Calculated properties

We ran rVV10 on C4H10Br2CuN10 [P-1] and found that its total magnetic moment per atom is 0.04 Bohr magnetons per atom.

When Co6SiSb [P4/mmm] (-0.75% uniaxial strain along [001]) is calculated with DFT (PBEsol), the total magnetic moment per atom is 0.19 Bohr magnetons per atom.

When K3RhO4 [I4/mmm] is calculated with HSE06 hybrid DFT, the total magnetic moment per atom is 0.25 Bohr magnetons per atom.

We ran OFR2 on tetragonal intermetallic Co2PtNi [P4/mmm] (-2.4% biaxial strain in the (001) plane) and found that its total magnetic moment per atom is 1.14 Bohr magnetons per atom.

When trigonal Hf3 S2 Se6 V1 [P3m1] is calculated with HSE06 hybrid DFT, the total magnetic moment per atom is 0.09 Bohr magnetons per atom.

When cubic samarium copper oxide SmCuO3 [Pm-3m] is calculated with TM, the total magnetic moment per atom is 0.98 Bohr magnetons per atom.

When trigonal intermetallic Fe3Ir2Ni5 [P3m1] (on the lattice of Fe3Co2Ni5) is calculated with DFT (PBEsol), the total magnetic moment per atom is 0.81 Bohr magnetons per atom.

We ran r2SCAN meta-GGA on monoclinic indium iron gallium fluoride InFeGaF6 [C2] (spins up-down-up-down) and found that its total magnetic moment per atom is 0.00 Bohr magnetons per atom.

We ran r2SCAN meta-GGA on tetragonal intermetallic Fe4CoPd2Ni [I4/mmm] (+1.2% biaxial strain in the (001) plane) and found that its total magnetic moment per atom is 1.92 Bohr magnetons per atom.

We ran HSE06 hybrid DFT on tetragonal RbCoF3 (rubidium cobalt fluoride) [P4/mmm] and found that its total magnetic moment per atom is 0.00 Bohr magnetons per atom.

When tetragonal intermetallic UPt2In [I4/mmm] (+3% biaxial strain in the (001) plane, other dimensions held) is calculated with DFT (PBEsol), the total magnetic moment per atom is 0.00 Bohr magnetons per atom.

We ran SOGGA on NiB2O4 [C2/c] (spins up-up-down-down) and found that its total magnetic moment per atom is 0.00 Bohr magnetons per atom.

When trigonal intermetallic MnCo4Pd [P3m1] is calculated with r2SCAN meta-GGA, the total magnetic moment per atom is 1.89 Bohr magnetons per atom.

We ran HSE06 hybrid DFT on Mo2InGaO8 [Imm2] (at 7.5 GPa) and found that its total magnetic moment per atom is 0.17 Bohr magnetons per atom.

When tetragonal lithium samarium sulfide LiSmS2 [P4/mmm] is calculated with DFT (PBEsol), the total magnetic moment per atom is 1.25 Bohr magnetons per atom.

We ran rev-vdW-DF2 on cubic cobalt silicide Co3Si [Pm-3m] and found that its total magnetic moment per atom is 0.24 Bohr magnetons per atom.

When monoclinic cobalt manganese vanadium sulfide CoMnVS4 [Cm] (spins parallel) is calculated with MS-PBEl, the total magnetic moment per atom is 0.12 Bohr magnetons per atom.

We ran HSE03 on orthorhombic intermetallic Mo2Co5Rh [Amm2] and found that its total magnetic moment per atom is 0.81 Bohr magnetons per atom.

We ran BLYP+SOC on rhombohedral F6 Ni1 Sb1 [R-3] (at 4.5 GPa) and found that its total magnetic moment per atom is 0.15 Bohr magnetons per atom.

We ran r2SCAN meta-GGA on tetragonal lanthanum cobalt tin nitride LaCoSnN [P4/nmm] and found that its total magnetic moment per atom is 0.35 Bohr magnetons per atom.

We ran DFT (PBEsol) on rhombohedral copper rhodium fluoride CuRhF6 [R-3] and found that its total magnetic moment per atom is 0.25 Bohr magnetons per atom.

We ran WC on tetragonal intermetallic Mg2GdAu [I4/mmm] and found that its total magnetic moment per atom is 0.00 Bohr magnetons per atom.

When Ca3FeNb2O9 [P-3m1] is calculated with r2SCAN+rVV10, the total magnetic moment per atom is 0.27 Bohr magnetons per atom.

When orthorhombic intermetallic Zr3Co3Zn2Hg [Amm2] (Pm order with 50% unlike pairs) is calculated with r2SCAN meta-GGA, the total magnetic moment per atom is 0.23 Bohr magnetons per atom.

We ran LDA+U+SOC on tetragonal As1 Nd1 P1 Ru2 [I4mm] (on the lattice of LaRu2AsP) and found that its total magnetic moment per atom is 0.60 Bohr magnetons per atom.

We ran DFT-LDA on U4ReOsAl6 [P-3m1] and found that its total magnetic moment per atom is 0.56 Bohr magnetons per atom.

We ran DFT (PBEsol) on Ir7Ni3 [C2/m] (+2.25% biaxial strain in the (001) plane) (remark: doubtful) and found that its total magnetic moment per atom is 0.13 Bohr magnetons per atom.

We ran r2SCAN meta-GGA on Mn3Fe2Co2 [Fmmm] (at 3 GPa) and found that its total magnetic moment per atom is 2.85 Bohr magnetons per atom.

We ran r2SCAN meta-GGA on Sc2FeIr2CoAl2 [P-4m2] and found that its total magnetic moment per atom is 0.29 Bohr magnetons per atom.

We ran HSE06+D3 on C16H24F4CuN2 [C2] and found that its total magnetic moment per atom is 0.02 Bohr magnetons per atom.

We ran r2SCAN meta-GGA on hexagonal intermetallic UPdAl [P-62m] and found that its total magnetic moment per atom is 0.86 Bohr magnetons per atom.

We ran r2SCAN meta-GGA on ZrRuCo4 [F-43m] (-2% biaxial strain in the (001) plane) and found that its total magnetic moment per atom is 1.22 Bohr magnetons per atom.